DFT results

gas-phase reaction GeH2(CF3)⁻ → GeH2⁻ + CF3 by ωB97M-V//ωB97X-D3(BJ) (remark: not checked against measurements) -> dissociation energy at 0 K 3.52 eV
an isolated pair of neutral Ni and Te atoms, lowest electronic state found, relative to the separate atoms by scalar-relativistic LDA (remark: not checked against measurements) -> interaction energy (1.3 Å apart) 34.75 eV, interaction energy (1.4 Å apart) 20.10 eV, interaction energy (1.5 Å apart) 10.74 eV, interaction energy (1.6 Å apart) 4.718 eV, interaction energy (1.8 Å apart) -1.557 eV, interaction energy (2 Å apart) -3.859 eV